Calculated properties

thermal ALD of PtSi on Si-terminated PtSi(011) (axes b < a < c) from Pt(CH3)2(cod), then SiH2Cl2, doses: 10 Pa for 2 s then 100 Pa for 10 s, with 5 s purges, cod: 1,5-cyclooctadiene
functional: a mean-field microkinetic model on RPBE//rev-vdW-DF2 (worse than guessing on published processes)
remark: this model missed its lab check; growth from the precursor alone may be false; the model has no sink for the precursor's carbon, so any that stays limits growth; some by-products' volatility is assumed; saturation is unsure, as dense layers rebuild the surface; no growth of PtSi, with solid C favoured; that may be false, as this functional puts deposition too far uphill
net Pt GPC at 400 °C: 0.00 atoms/nm²
net Si GPC at 400 °C: 0.00 atoms/nm²